r2SCAN with HSE06 band edges predicts that an Os/CdSe (0001) Schottky contact (remark: this method failed a lab check: a barrier's change between two contacts on one III–V crystal; this method failed a lab check: a barrier's change between two nitrides or other such compounds on Si or Ge) has an n-SBH of -0.29 eV and a p-SBH of 1.71 eV.
r2SCAN with HSE06 band edges predicts that a CoAl/BeTe (001) Schottky contact (remark: this method failed a lab check: a barrier's change between two contacts on one III–V crystal; this method failed a lab check: a barrier's change between two nitrides or other such compounds on Si or Ge) has an n-SBH of 1.42 eV and a p-SBH of 0.99 eV.
r2SCAN with HSE06 band edges predicts that a ZrIr2/AlN (0001) Schottky contact (remark: this method failed its lab check) has an n-SBH of 2.70 eV and a p-SBH of 2.91 eV.
r2SCAN with HSE06 band edges predicts that a NbS/α-Ga2O3 (0001) Schottky contact (remark: this method failed its lab check) has an n-SBH of 1.20 eV and a p-SBH of 3.42 eV.
r2SCAN+rVV10 with HSE06 band edges gives I4/mmm NbGa3(001) on P31c Si3N4(10-10) (remark: this method failed a lab check: a barrier's change between two metals on one substrate) an n-SBH of 4.63 eV and a p-SBH of 1.52 eV.
r2SCAN+rVV10 with HSE06 band edges predicts that Ir2P (111) on an InN (10-10) substrate (remark: this method failed a lab check: a barrier's change between two metals on one substrate) has an n-SBH of -0.51 eV and a p-SBH of 1.20 eV.
r2SCAN with HSE06 band edges gives an IrSi/Si (001) Schottky contact, with segregated Ca (remark: this method failed its lab check) an n-SBH of 0.53 eV and a p-SBH of 0.59 eV.
r2SCAN with HSE06 band edges gives a Sc3Si5/GaN (0001) Schottky contact (remark: this method failed its lab check) an n-SBH of 0.51 eV and a p-SBH of 2.64 eV.
r2SCAN with hybrid band edges gives amorphous Ba0.6Sc0.4O1.2 on GaN (remark: a learned potential made the glass; this method failed a lab check: barrier for electrons) a conduction band offset (CBO, Ba0.6Sc0.4O1.2 relative to GaN) of 1.424 eV.
r2SCAN+rVV10 with HSE06 band edges gives monolayer MoSSe (S side down) on HfN(100) (remark: this method failed a lab check: a barrier's change between two contacts, against spectra) an n-SBH of 0.371 eV and a p-SBH of 1.576 eV.
r2SCAN+rVV10 with HSE06 band edges gives In (001) on an YPtSb (100) substrate (remark: this method failed a lab check: a barrier's change between two metals on one substrate) an n-SBH of 0.64 eV and a p-SBH of 0.00 eV.
r2SCAN with HSE06 band edges predicts that Mo5Si3 on Si(111), with segregated P (remark: this method failed its lab check) has an n-SBH of 0.56 eV and a p-SBH of 0.56 eV.
r2SCAN with HSE06 band edges predicts that La on GaSb(110) (remark: this method failed a lab check: a barrier's change between two contacts on one III–V crystal; this method failed a lab check: a barrier's change between two nitrides or other such compounds on Si or Ge) has an n-SBH of 0.06 eV and a p-SBH of 0.48 eV.
r2SCAN+rVV10 with HSE06 band edges gives Rh (001) in contact with baddeleyite-structured ZrO2 (001) an n-SBH of 1.76 eV.
r2SCAN with HSE06 band edges gives a TiB2/AlN (0001) Schottky contact (remark: this method failed its lab check) an n-SBH of 3.07 eV and a p-SBH of 2.54 eV.
r2SCAN with HSE06 band edges gives a NbN/ZnSe (001) Schottky contact (remark: this method failed a lab check: a barrier's change between two contacts on one III–V crystal; this method failed a lab check: a barrier's change between two nitrides or other such compounds on Si or Ge) an n-SBH of 1.20 eV and a p-SBH of 1.09 eV.